Within MACE-MPA-0 (machine-learned potential), magnesium copper oxide (MgCuO2) (space group P3m1) (P3m1 order with 38% unlike pairs) is found to have an energy measured from that of the P3m1 ordering with an unlike-pair fraction of 25% of -34.06 meV per atom.